PBEsol with a finer k-mesh on r²SCAN+rVV10 geometries run on a shorted capacitor of wurtzite Al0.67Sc0.33N (0001) between Pt(111) electrodes, 8 cation planes thick, ordered alloy with zigzag chains of the rarer cation, fcc Pt strained to fit the film, abrupt single-domain model, with 1/3 N removed and 1/3 O added for each outermost cation at its top interface (remark: not checked against measurements) finished: excess energy of the P↑ state over the P↓ state = 0.00 J m-2
PBEsol with a finer k-mesh on r²SCAN+rVV10 geometries run on ferroelectric Pca2_1 Hf0.5Zr0.5O2(111) film sandwiched between Ru(0001) electrodes under short-circuit conditions, 6 cation planes thick, ordered alloy, hcp Ru strained to fit the film, abrupt single-domain model, polarization counted from cubic fluorite, with Si in place of all the outermost cations at its top interface (remark: not checked against measurements) finished: excess energy of the P↑ state over the P↓ state = -0.08 J m-2
RPBE on r²SCAN+rVV10 geometries run on P4mm BaTiO3(001) ferroelectric capacitor with RuO2-terminated SrRuO3(001) top and bottom electrodes in short circuit, 17 cation planes thick, ending in BaO, cubic perovskite SrRuO3 strained to fit the film, abrupt single-domain model, with Sr in place of all the outermost cations at its top interface (remark: not checked against measurements) finished: excess energy of the P↑ state over the P↓ state = -0.07 J m-2
PBEsol with a finer k-mesh on r²SCAN+rVV10 geometries run on ferroelectric Pca2_1 Hf0.5Zr0.5O2(001) film sandwiched between Mo(110) electrodes under short-circuit conditions, 8 cation planes thick, ordered alloy, bcc Mo strained to fit the film, abrupt single-domain model, polarization counted from cubic fluorite, with Al in place of all the outermost cations and 1/2 O removed for each outermost cation at its top interface (remark: not checked against measurements) finished: excess energy of the P↑ state over the P↓ state = -0.43 J m-2
r²SCAN+rVV10 run on short-circuited Pt(001)/PbTiO3(001)/Pt(001) capacitor with a tetragonal P4mm film, 16 cation planes thick, ending in TiO2 below and PbO above, fcc Pt strained to fit the film, abrupt single-domain model (remark: not checked against measurements) finished: excess energy of the P↑ state over the P↓ state = -1.07 J m-2, V_TE at which both polarities are equally favorable in energy (first-order estimate) = 0.65 V